Simulation summary

1. YPt$_4$ in Imma, orthorhombic: r2SCAN intensity reflection coefficient at 450 nm 57 %, intensity reflection coefficient at 550 nm 59 %, intensity reflection coefficient at 633 nm 62 %, intensity reflection coefficient at 650 nm 62 %
2. CaAgAu$_2$Ga in I$\bar{4}$m2, tetragonal: r2SCAN intensity reflection coefficient at 450 nm 63 %, intensity reflection coefficient at 550 nm 72 %, intensity reflection coefficient at 633 nm 76 %, intensity reflection coefficient at 650 nm 76 %
3. RhGeO$_4$ in I4$_1$md, tetragonal: r2SCAN intensity reflection coefficient at 450 nm 20 %, intensity reflection coefficient at 550 nm 21 %, intensity reflection coefficient at 633 nm 20 %, intensity reflection coefficient at 650 nm 19 %
4. Pd$_5$Bi$_3$ in Cmcm, orthorhombic: r2SCAN intensity reflection coefficient at 450 nm 56 %, intensity reflection coefficient at 550 nm 58 %, intensity reflection coefficient at 633 nm 62 %, intensity reflection coefficient at 650 nm 63 %
5. ordered In$_{0.5}$Ga$_{0.5}$ in P2$_1$/m, monoclinic: r2SCAN intensity reflection coefficient at 450 nm 85 %, intensity reflection coefficient at 550 nm 84 %, intensity reflection coefficient at 633 nm 84 %, intensity reflection coefficient at 650 nm 84 %
6. SnAsSe$_3$ in P6$_3$mc, hexagonal: r²SCAN+rVV10 intensity reflection coefficient at 450 nm 50 %, intensity reflection coefficient at 550 nm 52 %, intensity reflection coefficient at 633 nm 54 %, intensity reflection coefficient at 650 nm 55 %
7. La$_3$Pt$_2$Al$_4$ in C2/m, monoclinic: r2SCAN intensity reflection coefficient at 450 nm 50 %, intensity reflection coefficient at 550 nm 55 %, intensity reflection coefficient at 633 nm 55 %, intensity reflection coefficient at 650 nm 56 %
8. Zr5InSb2 in I4/mcm: r2SCAN intensity reflection coefficient at 450 nm 39 %, intensity reflection coefficient at 550 nm 46 %, intensity reflection coefficient at 633 nm 50 %, intensity reflection coefficient at 650 nm 51 %
9. KMnTe$_2$ in I$\bar{4}$m2, tetragonal: r²SCAN+rVV10 intensity reflection coefficient at 450 nm 21 %, intensity reflection coefficient at 550 nm 14 %, intensity reflection coefficient at 633 nm 6 %, intensity reflection coefficient at 650 nm 5 %
10. PrPdIn$_2$ in I4mm, tetragonal: r2SCAN intensity reflection coefficient at 450 nm 53 %, intensity reflection coefficient at 550 nm 55 %, intensity reflection coefficient at 633 nm 55 %, intensity reflection coefficient at 650 nm 55 %
11. Ba$_4$RhCuZn$_2$ in P$\bar{6}$m2, hexagonal: r²SCAN+rVV10 intensity reflection coefficient at 450 nm 50 %, intensity reflection coefficient at 550 nm 48 %, intensity reflection coefficient at 633 nm 55 %, intensity reflection coefficient at 650 nm 54 %
12. La$_4$Rh$_3$Ge in Pmm2, orthorhombic: r2SCAN intensity reflection coefficient at 450 nm 52 %, intensity reflection coefficient at 550 nm 54 %, intensity reflection coefficient at 633 nm 55 %, intensity reflection coefficient at 650 nm 54 %